Task: estimate the HSE06 configuration-coordinate curves (equal parabolas), with PBE+U band edges corrected to HSE06 result for Sr in Ga30In6N36.
Answer: capture barrier for holes 0.121 eV

Q: What does VASP (HSE06 on PBE+U geometries) give for Hg in Al6Ga28In2N36?
A: The capture barrier for holes is 0.490 eV and the radiative capture coefficient C_n is 0.281 10⁻¹³ cm³/s.

Task: estimate the VASP (PBE+U) result for Hg in GaN.
Answer: capture barrier for holes 0.427 eV

Q: What does VASP (PBE+U) give for Cd in Al10Ga22In4N36?
A: The capture barrier for holes is 0.135 eV and the luminescence photon energy is 2.28 eV.

Task: estimate the HSE06 configuration-coordinate curves (equal parabolas), with PBE+U band edges corrected to HSE06 result for Ba-doped Al6Ga30N36.
Answer: capture barrier for holes 0.528 eV

Q: What does VASP (PBE+U) give for the (Hg, O) pair in the GaN host?
A: The capture barrier for holes is 0.0257 eV, the decimal logarithm of the coefficient of hole capture is -6.71 cm³/s and the luminescence photon energy is 2.59 eV.